Computed values

ordered Ta0.75Nb0.25Co2 (No. 44) / r2SCAN meta-GGA (remark: doubtful) / energy of mixing from TaCo2 and NbCo2 in the P63/mmc structure: 0.825 meV/atom